Within DFT (r2SCAN), interstitial Mo in monoclinic HfO2 (space group P21/c) (net spin 0 μB at charge +6 and 1 μB at charge +5) (remark: an unsure charge correction; one charge would lose its carrier to a band; the host also self-traps holes; such energies were too low in their lab check) is found to have a vertical optical transition energy for hole ionization at q = +6 of 0.64 eV.